## rutile TiO2 with 1 Sn for Ti in 8 formula units, (110) film clamped to the lattice of RuO2, space group C2/m, the ideal rutile cell's axes a ≤ b
DFT (LDA) results
remark: the same calculation in PBEsol on the r2SCAN+rVV10 structure missed its lab check
optical dielectric constant ε_opt (E ∥ a): 7.06
ε∞ (E ∥ b): 7.06
clamped-ion dielectric constant in the c direction: 8.08